When ordered Cs0.5Rb0.5AuTe in P2/m (2:2 superlattice) is calculated with DFT-PBEsol, the D_calc is 6.474 g/cm^3, the mean nearest-neighbour (NN) spacing is 2.957 Å, the unit cell dimension a is 7.238 Å, the length of lattice vector b is 5.258 Å, the lattice parameter c is 11.69 Å and the lattice parameter β (conventional cell) is 90.16 deg. When cubic perovskite barium metatitanate is calculated with DFT-PBEsol (remark: doubtful), the hole effective mass (harmonic mean over directions) is 1.099 m₀. When MnNiSi in P63/mmc is calculated with DFT-PBEsol, the V/N is 11.1 A^3/atom. When a two-dimensional crystal of InTe (indium(II) telluride) is calculated with PBE+D3(BJ), the CBM depth below vacuum is 3.80 eV.